monoclinic V3IrPt2 (C2/m, no. 12) was studied in r2SCAN meta-GGA, where its density equals 14.68 g/cc, its mean nearest-neighbour distance equals 2.671 Å, its lattice parameter a equals 8.505 Å, its b equals 3.825 Å, its c-axis length equals 5.384 Å and its angle β between the conventional lattice vectors a and c equals 108.2 °.
Within DFT (PBEsol), monoclinic Y6CrIn2N3 (C2/m, no. 12) is found to have a density of 5.891 g/cc, a mean nearest-neighbour distance of 2.600 Å, a lattice parameter a of 5.980 Å, a b of 10.36 Å, a c-axis length of 8.051 Å and an angle β between the conventional lattice vectors a and c of 104.4 °.
Within r2SCAN meta-GGA, YNbO4 (I41/amd) is found to have a density of 4.669 g/cc, a mean nearest-neighbour distance of 1.916 Å, a lattice parameter a of 7.244 Å, a c-axis length of 6.664 Å and a mean distance between the niobium site and the 4 closest atoms of 1.843 Å. In experiments on YNbO4 (β-fergusonite, C2/c), the density is 5.57 g/cm³ (calculated from cell).
orthorhombic ordered Hg0.25Cd0.75Se0.5Te0.5 (Cmm2, no. 35) was studied in r2SCAN meta-GGA, where its density equals 6.156 g/cc, its mean nearest-neighbour distance equals 2.713 Å, its lattice parameter a equals 9.000 Å, its b equals 9.002 Å, its c-axis length equals 6.333 Å and its mean distance between the mercury site and the 4 closest atoms equals 2.769 Å.